DFT results

compound  case  method  remark  zero-point correction to the reaction energy (from the separated reactants to the product) [eV]
Si(111) covered by 1 ML F (one per top Si atom)  etch step (*Si)2SiF2 + F2(g) → (*Si)SiF3 + *SiF (F2 breaking the Si-Si back bond; once the site has reacted with 1 F2), simulation cell with a 1.15 nm² cross-section parallel to the surface  r²SCAN+rVV10  a ligand bridges two atoms, which the equation doesn't show; an adsorbed atom starts beneath the surface; other bonds change too  0.06
H/Si(001)-(2×1)  reaction SiH2(g) + H* → SiH3* (insertion in a surface bond) at a surface Ge atom next to Si, cell cross-section 2.36 nm² parallel to the surface  r²SCAN+rVV10  a structure isn't fully relaxed  0.16